Simulation summary

compound & symmetry & system & method & remark & result \\
\hline
Ga8In2P5Sb5 & Cm, #8 & neutral Sb vacancy (VSb) (site 1 of 5), 40 atoms/cell & DFT-PBEsol & - & calculated energy separation between the highest filled and lowest empty states 0.000 eV \\
Ag2Se2S & C2/m, #12 & - & SG4 & - & ΔHf 0.04 eV/atom \\
Ni2RhScB & P4/mmm, #123 & neutral O interstitial defect (O_i), 30-atom host supercell, chemical potentials taken from the elemental phases & r2SCAN+rVV10 & doubtful: it includes the strain energy of another functional's geometry & defect formation enthalpy ΔHf -3.16 eV \\
Bi3AsSe2 & C2/c, #15 & neutral Se vacancy (VSe) (site 2 of 2), 36 atoms/cell & DFT-HSE06 & doubtful: the cells may differ in a second way, such as a distortion that only some of them made, so their differences needn't come from the stated change & density of states within about 0.4 eV of the Fermi energy 0.226 states/eV per atom \\
Co3V & Pm-3m, #221 & Mo replacing vanadium (Mo_V), 1/8 substitution & PET-MAD-S 1.6 (machine-learned potential) & - & substitution energy 0.84 eV \\
Rh2BiPS2 & P21 & - & DFT-r2SCAN & - & lowest photon energy hν with α ≥ 10 μm⁻¹ 1.312 eV; reflectance R at λ = 589 nm 51.34 %; n(589 nm) 4.614; k (589 nm) 2.531; n(193 nm) 1.407; k (193 nm) 1.930 \\
Y4ZnC2Bi & P-6m2, #187 & - & r2SCAN-L & - & density of states within about 0.4 eV of the Fermi energy 0.592 states/eV per atom \\
SnZr2Mg & I4/mmm, #139 & neutral Mg-on-Zr antisite (MgZr), 36 atoms/cell & DFT-PBEsol & - & density of states within about 0.4 eV of the Fermi energy 0.682 states/eV per atom \\
InAu2Hf2 & P4_2/mnm, #136 & - & MACE-MPA-0 (machine-learned potential) & - & arithmetic mean of the Voigt and Reuss shear moduli 40.36 GPa; E_VRH 110.0 GPa; c11 169.3 GPa; c12 104.2 GPa; c13 114.2 GPa; c33 200.0 GPa \\
potassium dimolybdate & P-1, #2 & S replacing O (SO) (site 3 of 7), 1/28 substitution & TASK & - & calculated largest energy gap near the Fermi level 3.074 eV; calculated energy separation between the highest filled and lowest empty states 3.074 eV \\
InPt4 & - & (100) thin film, slab thickness ca. 9 Å, Miller indices {310} in the underlying cubic lattice, Pd substitution at the outermost Pt positions & DFT-HSE06 & - & calculated energy gap 0.00 eV \\
(0 0 1)-oriented Co6Fe5Si surface & Immm, #71 & 5.9 Å thick film & PBEsol+SOC & - & density of states within about 0.2 eV of the Fermi energy 0.818 states/eV per atom; max. atomic spin moment ms 2.868 μ_B; magnitude of the largest atomic orbital magnetic moment 0.060 μ_B \\